compound; symmetry; case; theory; remark; result; experimental value
SiGe; P63/mmc; -; DFT-r2SCAN; -; "density of states N(E) averaged over approximately E_F ± 0.2 eV 0.322 states/eV per atom; ⟨v_F⟩ 12.19 10⁵ m/s; energy relative to wurtzite 436.4 meV/atom"; -
NiAg; P4/mmm; -; PET-OMat-S (machine-learned potential); -; "elastic stiffness constant C44 73.61 GPa; Poisson's ratio (Hill) 0.346; polycrystalline longitudinal sound velocity 4.426 km/s; polycrystalline transverse sound velocity 2.150 km/s; elastic-constant Debye temperature T_D 297.6 K"; -
SnGe3O8; Cmmm; -1.2% uniaxial strain along [010]; PBE+D3; -; hole effective mass (harmonic mean over directions) 1.349 m_e; -
scheelite-type HfGeO4; -; -; DFT-PBE; doubtful; hole effective mass (harmonic mean over directions) 1.376 m_e; -
La2TiFeO6; P4/mmm; same cell size and shape as La2TiScO6; revPBE; -; net magnetization 0.32 μB/atom; -
TiCrC; P3m1; -; SevenNet-0 (machine-learned potential); -; K_0 126 GPa; -
zinc blende HgSe; -; -; PBE+D3(BJ); -; "polycrystalline longitudinal sound velocity 2.871 km/s; polycrystalline transverse sound velocity 1.257 km/s; elastic-constant Debye temperature T_D 136.9 K"; Debye temperature = 153 K (sphalerite, 0 K)
Nb2CuCo; P4/mmm; -; MACE-MPA-0 (machine-learned potential); -; cell volume per atom 14.8 Å^3/atom; -
Pt2Ru2GeSi; R3m; -; DFT-PBE; -; density of states N(E) averaged over approximately E_F ± 0.4 eV 0.743 states/eV per atom; -
Cd2SSe; P3m1; -3.6% (0001) biaxial strain; DFT-PBE; -; "unit-cell edge length a 4.136 Å; lattice constant c 7.222 Å; calculated density 5.212 g/cm³; ⟨d_NN⟩ 2.571 Å; shortest Cd–X distance (X in the first shell) 2.550 Å; longest Cd bond length in the first coordination shell 2.667 Å"; -
Nb3VSe4Te4; P3m1; +1% (10-10) biaxial strain; DFT-PBEsol; doubtful; "density of states N(E) averaged over approximately E_F ± 0.4 eV 0.726 states/eV per atom; spin polarization near the Fermi level -3.59 %"; -
Ni2AsSb; P-6m2; uniaxial strain ∥ [11-20]: +3%, transverse dimensions constant; DFT-PBE; -; "density of states N(E) averaged over approximately E_F ± 0.2 eV 0.573 states/eV per atom; ⟨v_F⟩ 5.575 10⁵ m/s; strain energy per atom 7.805 meV/atom; uniaxial stress (tension positive) 4.754 GPa"; -
AlIn5As6; Cm; +1% [010] uniaxial strain; DFT-PBEsol; -; cell volume per atom 27.2 Å^3/atom; -
TlFeSiO4; P213; -; PBE+U; -; net magnetization 0.00 μB/atom; -
Ge7Si3; R3m; under 0.5 GPa; DFT (LDA); -; cell volume per atom 20.9 Å^3/atom; -
WMoS2Se2; Cm; +1.5% (100) biaxial strain; PET-OMAD-S+D3(BJ) (machine-learned potential); -; cell volume per atom 17.9 Å^3/atom; -